r2SCAN+rVV10 predicts that a Hg dopant on a Tl site ($\mathrm{Hg_{Tl}}$) in LaPdTl (P31m) (1 in 9) has a mean density of states in a window of roughly ±0.4 eV centred on E$_{F}$ of 0.619 states/eV per atom.

r²SCAN gives Al$_{5}$FeRu$_{4}$ (P4/mmm) a mean density of states in a window of roughly ±0.4 eV centred on E$_{F}$ of 0.590 states/eV per atom, a near-E$_{F}$ spin polarization of -13.51 % and a maximum local spin moment of 2.421 Bohr magnetons.

r²SCAN gives a Mg dopant on a Ti site ($\mathrm{Mg_{Ti}}$) in C$_{4}$Hf$_{3}$Ti (C2/m) (1 in 6) a mean density of states in a window of roughly ±0.4 eV centred on E$_{F}$ of 0.208 states/eV per atom.

LDA gives Si$_{3}$TiWZr$_{3}$ (P$\bar{6}$c2) a mean density of states in a window of roughly ±0.4 eV centred on E$_{F}$ of 0.617 states/eV per atom.

HSEsol gives NiSb$_{4}$SnTi$_{10}$ (C2) a mean density of states in a window of roughly ±0.4 eV centred on E$_{F}$ of 0.602 states/eV per atom.

HSE06 predicts that a Sc dopant on a Zr site ($\mathrm{Sc_{Zr}}$) (next to 12 Al and 4 Zr) in Al$_{8}$YZr$_{3}$ (R3m) (1 in 12) has a mean density of states in a window of roughly ±0.4 eV centred on E$_{F}$ of 0.309 states/eV per atom.

SOGGA gives ScZn$_{3}$Zr$_{12}$ (P4/mmm) a mean density of states in a window of roughly ±0.4 eV centred on E$_{F}$ of 1.080 states/eV per atom.

r²SCAN predicts that Mo$_{4}$NbP$_{6}$Ta (P$\bar{6}$m2) has a mean density of states in a window of roughly ±0.4 eV centred on E$_{F}$ of 0.418 states/eV per atom.

LDA gives a neutral Co-on-V antisite in CaCo3V4O12 (Im-3) (40-atom cell) a mean density of states in a window of roughly ±0.4 eV centred on E$_{F}$ of 0.950 states/eV per atom, a near-E$_{F}$ spin polarization of -49.05 %, a total spin magnetic moment of the cell of 14.36 Bohr magnetons and a maximum local spin moment of 1.797 Bohr magnetons.

PBEsol gives a neutral Ta vacancy (site 1 of 2) in Zr2Ta3C5 (I4/mmm) (50-atom cell) a mean density of states in a window of roughly ±0.4 eV centred on E$_{F}$ of 0.248 states/eV per atom.

r²SCAN predicts that a neutral vacant Pd site ($\mathrm{Va_{Pd}}$) (site 1 of 5) in CrGaPd$_{14}$ (P4/mmm) (32-atom cell) has a mean density of states in a window of roughly ±0.4 eV centred on E$_{F}$ of 1.137 states/eV per atom, a near-E$_{F}$ spin polarization of 23.82 % and a maximum local spin moment of 3.431 Bohr magnetons.

PBEsol gives As$_{2}$LaSb$_{4}$Y$_{5}$ (P1) a mean density of states in a window of roughly ±0.4 eV centred on E$_{F}$ of 0.176 states/eV per atom and a ΔE$_{mix}$ vs. C2/m LaY$_{5}$Sb$_{6}$ and C2/m LaY$_{5}$As$_{6}$ of 22.70 meV atom⁻¹.